The reaction N-Hf(NMe2)3* + NH3 + NH3 → N-Hf(NH2)(NMe2)2* + HNMe2 + NH3 (co-reactant's ligand exchange; following N-H* + Hf(NMe2)4 → N-Hf(NMe2)3* + HNMe2; the grafted Hf is bonded to one NH and one NH2 of the surface) on β-Si3N4(0001) with 6.0 NH2 and 6.0 NH per nm² (1.50 nm² cell) was studied in transition-state theory on r2SCAN+rVV10 (remark: this method missed its lab check on barriers; the products lie above the transition state), where its log k (base 10, s⁻¹) referenced to the adsorbed state, T = 100 °C equals -0.4, its log k (base 10, s⁻¹) referenced to the adsorbed state, T = 200 °C equals 2.1, its log k (base 10, s⁻¹) referenced to the adsorbed state, T = 300 °C equals 3.8 and its log k (base 10, s⁻¹) referenced to the adsorbed state, T = 400 °C equals 4.9.
Within HSE06 ΔSCF on r2SCAN geometries, a Zn atom (neighbours O at 1.96, 1.96 and 2.08 Å; H at 1.67 Å; nearest metal Zn at 2.76 Å; 1.67 Å from the defect) at an O vacancy holding two H (charge +2; as one H on metal and a hydroxyl; the missing O was bonded to 1 In and 3 Zn; nearest metals Zn at 2.0 Å, Zn at 2.3 Å, Zn at 2.4 Å, In at 2.4 Å and Zn at 3.2 Å) in amorphous In-Zn oxide (In:Zn = 1:3) (remark: not checked against measurements; a learned potential made the glass; without the cell's charged background, about 0.2 eV higher per unit of positive charge) is found to have a Zn 2p chemical shift in binding energy, referenced to the average of all Zn sites in the defect-free film of 0.46 eV.
An In atom (neighbours O at 2.03, 2.10, 2.12, 2.17 and 2.24 Å; nearest metal Ga at 2.96 Å; 4.79 Å from the defect) at an O vacancy (charge +1; the missing O was bonded to 1 In, 1 Ga and 2 Zn; nearest metals Ga at 1.8 Å, Zn at 2.1 Å, Zn at 2.1 Å, In at 2.7 Å and In at 3.2 Å) in amorphous InGaZnO₄ (a-InGaZnO₄) was studied in DFT-r2SCAN (remark: a learned potential made the glass; this form is never the stable one in HSE06), where its Ns↑ − Ns↓ in the atom's PAW sphere equals 0.002 electrons, its p spin population ρp inside the atom's PAW sphere equals 0.001 electrons and its d-projected spin population within the atomic PAW sphere equals 0.000 electrons.
Within a collision-limit estimate on ωB97M(2)//PBE0-D3(BJ), the gas-phase reaction Pt(CO)3(PF3) → Pt(CO)2(PF3) + CO (remark: not checked against measurements; at the collision or kT/h limit) is found to have an upper-limit estimate of log10(k∞ / s⁻¹) at T = 400 °C of 13.1.
Within transition-state theory on rev-vdW-DF2//r2SCAN+rVV10, HfI4 adsorbed on a full inhibitor layer of (dimethylamino)trimethylsilane (bound by SiMe3(NMe2) + H* → SiC3H9* + C2H7N; 2.8 per nm²), less one molecule per cell, on amorphous SiO₂ surface with an OH density of 4.1 nm⁻² (A = 1.45 nm² per cell) (remark: not checked against measurements; one patch of a glass that a learned potential made; the slab has a lower form; with estimated vibrations) is found to have a log10 of the first-order rate constant for molecular desorption in s⁻¹ at 150 °C of 12.0.
the gas-phase ion-pair formation e⁻ + Ta(NEt)F3 → TaF3⁻ + NEt⁺ (rearranged) + e⁻ was studied in PBE0-D3(BJ)//ωB97X-D3(BJ) (remark: not checked against measurements), where its thermodynamic threshold (T = 0 K) equals 11.94 eV.
bcc Ba (r2SCAN lattice parameters and atomic positions) was studied in HSE06 + Boltzmann transport with a constant mean free path (remark: the same calculation in r2SCAN missed its lab check; the structure isn't fully relaxed), where its single-band carrier concentration at 295 K from the absolute value of the mean RH equals 0.804 ×10²² cm⁻³ and its Hall mobility per nm of mean free path at 295 K equals 2.84 cm2/V·s.
A Ti atom (bonded to 4 O) of gaseous tetramethoxotitanium (Ti(OMe)4) (isolated molecule) was studied in HSE06 ΔSCF on r2SCAN+rVV10 geometries (remark: less sure for a transition metal in a compound), where its Ti 2p3/2 core-level shift with respect to Ti bound to 4 Cl atoms in gaseous TiCl₄ equals -2.13 eV.